Computed values

InGaZnO₄ with an amorphous structure, In atom (bonded to 5 O; to 6 O without the defect; 2.36 Å from the defect) at an O vacancy holding one H (charge +1; as H on metal; the missing O was bonded to 3 In and 1 Zn; nearest metals In at 2.1 Å, In at 2.3 Å, In at 2.4 Å, Zn at 2.4 Å and Zn at 3.0 Å) by LAK on r2SCAN geometries (remark: such values missed their lab check, which had only other elements; a learned potential made the glass) -> C_Q (e²qQ/h) of ¹¹⁵In -135 MHz